1. titanium carbide in Fm3̄m, #225, vacancy-mediated Zn diffusion, substituting for C, as a complex with a vacant C site: r2SCAN Zn magnetic moment in the lowest-energy configuration 0.0 μB, defect-induced volume change upon relaxation, lowest-energy state 11.8 Å^3, d_min(Zn-Ti) in the lowest-energy configuration 2.38 Å, d_min(Zn-C) in the lowest-energy configuration 3.04 Å
2. nickel monoaluminide in Pm3̄m, #221, vacancy-mediated Zn diffusion, substituting for Ni, as a complex with a vacant Ni site: r2SCAN magnetic moment of Zn at the transition state 0.0 μB, saddle-point relaxation volume 8.0 Å^3, nearest zinc-aluminum distance at the transition state 2.53 Å, nearest zinc-nickel distance at the transition state 2.81 Å
3. pentatitanium trisilicide in P6₃/mcm, #193, Znᵢ migration: r2SCAN Zn magnetic moment in the lowest-energy configuration 0.03 μB, defect-induced volume change upon relaxation, lowest-energy state 14.2 Å^3, d_min(Zn-Ti) in the lowest-energy configuration 2.47 Å, d_min(Zn-Si) in the lowest-energy configuration 3.16 Å